Calculated properties

At the r²SCAN level, Ag3AsCl6 (P21) shows a calculated E_g^dir of 1.52 eV.

At the r2SCAN+U level, Mn2FeO6 (P1) shows an atomic volume of 9.9 Å^3/atom.